First-principles data

Ba2ScF8 [C2/m] by r2SCAN meta-GGA → energy separation between the spin-up and spin-down valence band maxima 0.02 eV, spin splitting between the conduction band edges 6.09 eV
Rb2Pd3US6 [Fmmm] by r2SCAN meta-GGA → energy separation between the spin-up and spin-down valence band maxima 0.85 eV, spin splitting between the conduction band edges 0.38 eV
BaBi7Ti6O24 [P1] by r2SCAN meta-GGA → energy separation between the spin-up and spin-down valence band maxima 0.07 eV, spin splitting between the conduction band edges 2.44 eV
BaSr2CrF8 [P-1] by r²SCAN+U → energy separation between the spin-up and spin-down valence band maxima 3.41 eV, spin splitting between the conduction band edges 0.35 eV
Fr3CuCl5 [I4/mcm] by r²SCAN+rVV10 → energy separation between the spin-up and spin-down valence band maxima 0.18 eV, spin splitting between the conduction band edges 4.07 eV
Fr2MoCl6 [Fm-3m] by r²SCAN+U+rVV10 → energy separation between the spin-up and spin-down valence band maxima 0.67 eV, spin splitting between the conduction band edges 1.19 eV
KTl2CeBr6 [P21/c] by r²SCAN+U → energy separation between the spin-up and spin-down valence band maxima 0.95 eV, spin splitting between the conduction band edges 0.84 eV
Rb4La3PuO8 [R-3m] by r²SCAN+U → energy separation between the spin-up and spin-down valence band maxima 2.37 eV, spin splitting between the conduction band edges 0.06 eV
Gd2(SO4)3 [R-3c] by r2SCAN meta-GGA → energy separation between the spin-up and spin-down valence band maxima 0.02 eV, spin splitting between the conduction band edges 1.53 eV
Mn3FeSn2(PO4)6 [P1] by r²SCAN+U → energy separation between the spin-up and spin-down valence band maxima 1.56 eV, spin splitting between the conduction band edges 1.35 eV
Na2U3S8 [C2/m] by r²SCAN+rVV10 → energy separation between the spin-up and spin-down valence band maxima 0.86 eV, spin splitting between the conduction band edges 0.28 eV
MnVF4 [Cmmm] by r²SCAN+U → energy separation between the spin-up and spin-down valence band maxima 2.07 eV, spin splitting between the conduction band edges 0.25 eV
C10H16CoO10 [P-1] by r²SCAN+U+rVV10 → energy separation between the spin-up and spin-down valence band maxima 0.00 eV, spin splitting between the conduction band edges 0.17 eV
RbK2PtO2 [Pnnm] by r2SCAN meta-GGA → energy separation between the spin-up and spin-down valence band maxima 0.26 eV, spin splitting between the conduction band edges 1.36 eV
CuHf2F11 [C2/c] by r2SCAN meta-GGA → energy separation between the spin-up and spin-down valence band maxima 0.03 eV, spin splitting between the conduction band edges 5.72 eV
K2LaPu3O12 [C2/m] by r²SCAN+U → energy separation between the spin-up and spin-down valence band maxima 0.57 eV, spin splitting between the conduction band edges 0.14 eV
Na2Pa2Te5 [Cmce] by r²SCAN+rVV10 → energy separation between the spin-up and spin-down valence band maxima 0.49 eV, spin splitting between the conduction band edges 0.41 eV
LiYbO2 [I41/amd] by r2SCAN meta-GGA → energy separation between the spin-up and spin-down valence band maxima 0.53 eV, spin splitting between the conduction band edges 3.56 eV
NaCr2Cl6 [C2/m] by r²SCAN+U → energy separation between the spin-up and spin-down valence band maxima 2.72 eV, spin splitting between the conduction band edges 2.18 eV
Ca3CoO6 [C2] by r²SCAN+U → energy separation between the spin-up and spin-down valence band maxima 0.12 eV, spin splitting between the conduction band edges 0.80 eV
RbLiFeBr4 [I-4] by r²SCAN+U+rVV10 → energy separation between the spin-up and spin-down valence band maxima 0.28 eV, spin splitting between the conduction band edges 1.09 eV
CsK2Mo3F12 [R-3m] by r²SCAN+U → energy separation between the spin-up and spin-down valence band maxima 0.23 eV, spin splitting between the conduction band edges 0.12 eV
Na3Tl3CoO8 [R-3m] by r2SCAN meta-GGA → energy separation between the spin-up and spin-down valence band maxima 0.24 eV, spin splitting between the conduction band edges 0.73 eV
Eu(OH)At [Pnma] by r2SCAN meta-GGA → energy separation between the spin-up and spin-down valence band maxima 2.85 eV, spin splitting between the conduction band edges 0.36 eV
C30H18F12N6P2RhS6 [C2/m] by r²SCAN+rVV10 → energy separation between the spin-up and spin-down valence band maxima 1.38 eV, spin splitting between the conduction band edges 0.01 eV
Rb2LiPuCl6 [Fm-3m] by r²SCAN+U → energy separation between the spin-up and spin-down valence band maxima 1.74 eV, spin splitting between the conduction band edges 1.67 eV
AcPaMo2O8 [I-4] by r²SCAN+U → energy separation between the spin-up and spin-down valence band maxima 1.87 eV, spin splitting between the conduction band edges 0.15 eV
Cr2SnGeO8 [C2/m] by r²SCAN+U → energy separation between the spin-up and spin-down valence band maxima 0.52 eV, spin splitting between the conduction band edges 2.03 eV
NaYb2OsO6 [Pmn21] by r2SCAN meta-GGA → energy separation between the spin-up and spin-down valence band maxima 0.92 eV, spin splitting between the conduction band edges 0.70 eV
K2NiNp3O12 [P-1] by r²SCAN+U → energy separation between the spin-up and spin-down valence band maxima 0.01 eV, spin splitting between the conduction band edges 0.02 eV
Al6Am4O12Te [I-43m] by r2SCAN meta-GGA → energy separation between the spin-up and spin-down valence band maxima 3.10 eV, spin splitting between the conduction band edges 0.38 eV
Mg30MnVO32 [P4/mmm] by r²SCAN+U → energy separation between the spin-up and spin-down valence band maxima 1.02 eV, spin splitting between the conduction band edges 0.03 eV